Calculations on S substituting for N (SN) in MgGeN<sub>2</sub> (R-3m) (1 out of 14) with PBE+D3(BJ) (remark: doubtful: it includes the strain energy of another functional's geometry) yield a substitution energy E<sub>sub</sub> of 2.61 eV.

With vdW-DF-cx, we obtain for Bi substituting for Hf (BiHf) (site 1 of 2) in Hf<sub>3</sub>SnO<sub>8</sub> (Immm) (1 out of 6) a substitution energy E<sub>sub</sub> of 8.79 eV.

With GGA-PBEsol, we obtain for Ga substituting for Al (next to 9 Al and 3 Cu) in CuAl3 (P-3m1) (1 in 27) a substitution energy E<sub>sub</sub> of 0.08 eV.

Calculations on Ag substituting for Zn (AgZn) in ZnSiSb<sub>2</sub> (R3m) (1 out of 7) with PET-OMat-S (machine-learned potential) (remark: doubtful: it includes the strain energy of another functional's geometry) yield a substitution energy E<sub>sub</sub> of 0.69 eV.

With r²SCAN, we obtain for Si substituting for Ga (SiGa) (site 2 of 2) in GaAl<sub>2</sub>As<sub>3</sub> (P3m1) (1 out of 8) (remark: doubtful: it includes the strain energy of another functional's geometry) a substitution energy E<sub>sub</sub> of 1.69 eV.

With GGA-PBE, we obtain for Zn substituting for Hg (ZnHg) in LiMgPdHg (F-43m) (1 out of 8) a substitution energy E<sub>sub</sub> of -0.15 eV.

With GGA-PBE, we obtain for Pd substituting for Co (PdCo) in C15 TiCo<sub>2</sub> (Fd-3m) (1 out of 16) (remark: doubtful: it includes the strain energy of another functional's geometry) a substitution energy E<sub>sub</sub> of 0.39 eV.

Calculations on W substituting for Cr (WCr) in rocksalt CrN (1 out of 16) with SevenNet-0 (machine-learned potential) (remark: not the ground state) yield a substitution energy E<sub>sub</sub> of 0.29 eV.

Calculations on Ag substituting for Ir (AgIr) in Zr<sub>2</sub>Ir (I4/mcm) (1 out of 8) with LAK (remark: doubtful: it includes the strain energy of another functional's geometry) yield a substitution energy E<sub>sub</sub> of 3.17 eV.

With LDA, we obtain for In substituting for Sn (InSn) (site 2 of 2) in ZrSn<sub>2</sub>SSe<sub>5</sub> (P3m1) (1 out of 8) (remark: doubtful: it includes the strain energy of another functional's geometry) a substitution energy E<sub>sub</sub> of 0.31 eV.

With PET-OMAD-S (machine-learned potential), we obtain for Br substituting for Se (BrSe) in NbWSe<sub>2</sub>Te<sub>2</sub> (P-6m2) (1 out of 8) (remark: doubtful: it includes the strain energy of another functional's geometry) a substitution energy E<sub>sub</sub> of 1.03 eV.

With GGA-PBE, we obtain for Pb substituting for In (PbIn) in InAl<sub>3</sub>C<sub>3</sub> (P-6m2) (1 out of 4) (remark: doubtful: it includes the strain energy of another functional's geometry) a substitution energy E<sub>sub</sub> of 0.62 eV.